First-principles data

[r2SCAN] polar orthorhombic (Pca21) HfO2 with Ce on 25% of the cation sites, stress-free, one quasi-random Hf24Ce8O64 cell, single domain, axis 1 the long one and 3 along the polarization as counted from fluorite (remark: not checked against measurements): piezoelectric charge constant d33 = -1.9 pm/V, piezoelectric charge constant d31 = -2.6 pm/V, piezoelectric charge constant d32 = -1.4 pm/V, piezoelectric charge constant d15 = -2.1 pm/V, piezoelectric charge constant d24 = 8.1 pm/V, substrate-clamped piezoelectric response d33,f along c = -3.26 pm/V
[LDA] wurtzite Al₀.₇₅Sc₀.₂₅N with 2.08% Zn and 2.08% Hf on the cation sublattice, cell and ions relaxed to zero stress, one Al₃₄Sc₁₂HfZnN₄₈ SQS cell, single ferroelectric domain (remark: the same calculation in r2SCAN+rVV10 missed its lab check): piezoelectric charge constant d33 = 19.7 pm/V, piezoelectric charge constant d31 = -7.3 pm/V, piezoelectric charge constant d15 = -3.1 pm/V, substrate-clamped piezoelectric response d33,f along c = 10.90 pm/V
[PBEsol] o-ZrO₂:Si (Pca2₁, 6.25% of cations) with the dopants filling successive neighbouring cation planes stacked along [010], fully relaxed Zr₃₀Si₂O₆₄ supercell, single-domain, x_1 along the long axis and x_3 along P, with P referenced to fluorite (remark: not checked against measurements): piezoelectric charge constant d33 = -4.5 pm/V, piezoelectric charge constant d31 = -3.2 pm/V, piezoelectric charge constant d32 = -2.3 pm/V, piezoelectric charge constant d15 = -4.2 pm/V, piezoelectric charge constant d24 = 12.7 pm/V, substrate-clamped piezoelectric response d33,f along c = -6.14 pm/V
[r2SCAN] wurtzite GaN with 25% Zn and 25% Si on the cation sublattice, cell and ions relaxed to zero stress, one Ga₂₄Zn₁₂Si₁₂N₄₈ SQS cell, single ferroelectric domain (remark: the same calculation in r2SCAN+rVV10 missed its lab check): piezoelectric charge constant d33 = 2.5 pm/V, piezoelectric charge constant d31 = -1.2 pm/V, piezoelectric charge constant d15 = -2.6 pm/V, substrate-clamped piezoelectric response d33,f along c = 1.85 pm/V